Task: estimate the r2SCAN on HSE06 geometries result for tellurium substituting for oxygen (TeO) in monoclinic HfO2 (S = 1/2 center of charge +1 and roughly C1 symmetry, on the O site coordinated by 3 Hf at 2.08 Å on average) (remark: this charge is never the stable one).
Answer: spin population summed over all Hf atoms 0.12 electrons, spin population summed over all O atoms 0.43 electrons and spin population summed over all Te atoms 0.45 electrons